Compound & Symmetry & System & Method & Remark & Result \\
\hline
clean C54 TiSi$_{2}$(001) surface & - & surface Ti atom (bonded to 7 Si, and to O and C of the adsorbate; 0.1 Å above the adsorbate-free surface's top heavy atom) beside intact adsorbed CoCp(CO)2, at a coverage of 0.64/nm² & r2SCAN on r2SCAN+rVV10 geometries & the thin slab distorts; the surface is metastable, as it has a lower form; at best metastable, as a reacted form is lower; a bond of the surface opens & ground-state QTAIM charge of Ti 1.36 e; QTAIM charge of Ti in the presence of the core hole, including the hole's charge 0.96 e \\
TiN(111), with a full layer of O in the places of the next N, and H on one O in three & - & surface Ti atom (bonded to 3 O, and to N of the adsorbate; 0.6 Å above the adsorbate-free surface's top heavy atom) beside adsorbed atomic N, coverage 1.08 per nm² & r2SCAN on r2SCAN+rVV10 geometries & an idealized termination; a bond of the surface opens & ground-state QTAIM charge of Ti 2.16 e; QTAIM charge of Ti in the presence of the core hole, including the hole's charge 1.83 e \\
orthorhombic Hf0.5Zr0.5O2 between TiN(111) electrodes & - & Ti atom (bonded to 3 N at 2.05 to 2.08 Å and 1 O at 2.24 Å; in the electrode's outer plane that the polarization points away from) in a stack & r2SCAN & one small model of the interface; the stack's own moments are left out & ground-state QTAIM charge of Ti 1.25 e \\
cubic RuAl intermetallic & Pm-3m, #221 & $\mathrm{Ti_{Al}}$ center & r2SCAN & - & QTAIM atomic charge q(Ti) 1.49 e; magnetic moment on the Ti atom 0.0 Bohr magnetons; V$_{rel}$ 2.3 Å^3; shortest titanium-ruthenium distance 2.60 Å; shortest titanium-aluminum distance 2.98 Å \\
Ti adatom on suspended graphene with a 5-7 tilt grain boundary (misorientation angle 21.8°) & - & at the site where it adsorbs & r2SCAN+rVV10 & - & electrons lost by Ti according to Bader charge analysis 1.33 e; Hirshfeld magnetic moment of Ti 1.54 Bohr magnetons; net spin moment 2 Bohr magnetons; r$_{min}$(Ti–C) 2.23 Å \\
trigonal tungsten carbide (W$_{2}$C) & P-31m, #162 & diffusion of interstitial Ti & r2SCAN & - & Bader atomic charge of titanium in the transition-state configuration 1.09 e; magnetic moment of Ti at the transition state 0.0 Bohr magnetons; saddle-point relaxation volume 17.3 Å^3; nearest titanium-carbon distance at the transition state 2.18 Å; nearest titanium-tungsten distance at the transition state 2.41 Å \\
Ru(0001), with a quarter layer of O in hcp hollows (2×2) & - & Ti atom (bonded to 4 I, and to O and 2 Ru of the surface) of intact adsorbed TiI4, coverage 0.99 per nm² & r2SCAN on r2SCAN+rVV10 geometries & partly dissociated, with a bond stretched by over 18%; at best metastable, as a reacted form is lower; a bond of the surface opens & ground-state QTAIM charge of Ti 1.69 e; QTAIM charge of Ti in the presence of the core hole, including the hole's charge 1.31 e; number of electrons gained by the adsorbate on core-hole formation from Bader analysis, which overestimates the charge transfer 1.21 \\
clean anatase TiO$_{2}$(101) & - & surface Ti atom (bonded to 5 O, and to O of the adsorbate; 0.5 Å below the adsorbate-free surface's top heavy atom) beside the adsorbed product of the step MoO2Cl* → MoO2* + Cl* (earlier: MoO2Cl2 dissociates at its bond to Cl), at a coverage of 0.86/nm² & r2SCAN on r2SCAN+rVV10 geometries & the product may have lower forms & ground-state QTAIM charge of Ti 2.31 e; QTAIM charge of Ti in the presence of the core hole, including the hole's charge 2.11 e \\
amorphous Al$_{2}$O$_{3}$ capacitor with TiN(001) electrodes and 5.2 excess O atoms per nm² & - & Ti atom (bonded to 1 O at 1.80 Å and 5 N at 2.08 to 2.27 Å; in the electrode's outer plane) in a stack & r2SCAN & one small model of the interface; the stack has a lower, rebuilt form & ground-state QTAIM charge of Ti 2.07 e \\
cubic Nb & Im-3m, #229 & vacancy-mediated migration of Ti, Nb-site substitutional–vacancy pair, vacancy also on the Nb site & r2SCAN & - & Bader atomic charge of titanium in the transition-state configuration 0.86 e; magnetic moment of Ti at the transition state 0.0 Bohr magnetons; saddle-point relaxation volume -9.3 Å^3; nearest titanium-niobium distance at the transition state 2.81 Å \\
cubic Ta & Im-3m, #229 & vacancy-mediated migration of Ti, Ta-site substitutional–vacancy pair, vacancy also on the Ta site & r2SCAN & - & Bader charge of Ti in the lowest-energy configuration 1.03 e; local magnetic moment on Ti in the most stable configuration 0.0 Bohr magnetons; ground-state relaxation volume -8.3 Å^3; shortest Ti–Ta interatomic distance in the most stable configuration 2.84 Å \\
cubic Al$_{3}$Sc intermetallic & Pm-3m, #221 & titanium on an aluminum site at an antiphase domain boundary lying on (111), displacement vector 1/2[1-10] & r2SCAN & - & net atomic charge of Ti from Bader analysis, site nearest the fault plane 0.65 e; nearest-neighbour distance of Ti at the site closest to the fault plane 2.812 Å; QTAIM charge of Ti at a site remote from the fault 0.69 e; distance between Ti and its closest neighboring atom, far from the fault 2.857 Å; relaxation volume at a bulk-like site far from the fault plane 5.7 Å^3 \\
Ti interstitial in a-Ta$_{50}$C$_{25}$N$_{25}$ & - & inserted into the largest voids, then relaxed, average over sites & r2SCAN & a learned potential made the glass & QTAIM charge of Ti at the equilibrium position 1.44 e; atoms-in-molecules (AIM) volume of Ti at its stable site 9.2 Å^3; m_Ti at the local minimum 0.0 Bohr magnetons; minimum interatomic distance to Ti at its resting site 2.08 Å \\
amorphous HfO$_{2}$ surface at a coverage of 6.7 OH per nm² & - & Ti atom (bonded to 4 Cl, and to O of the surface) of intact adsorbed TiCl4, at a coverage of 0.84/nm² & r2SCAN on r2SCAN+rVV10 geometries & one small patch, and a learned potential made the glass; a bond of the surface opens & ground-state QTAIM charge of Ti 2.08 e; QTAIM charge of Ti in the presence of the core hole, including the hole's charge 1.84 e; number of electrons gained by the adsorbate on core-hole formation from Bader analysis, which overestimates the charge transfer 0.45 \\